RPBE//rev-vdW-DF2 predicts that Ru(CH3C(CH)CHC(CH2)CH3) adsorbed on Ru(10-15) precovered with 13.3 O per nm² (surface cell area 1.35 nm²) (remark: the same calculation in rev-vdW-DF2 missed its lab check on clean surfaces; the layer rearranges into a higher form than its reference, and a lower one may exist; the search may have missed a lower arrangement of the layer; it binds differently on the clean surface) has a ΔE_ads relative to the clean surface (positive = weaker adsorption) of 2.74 eV.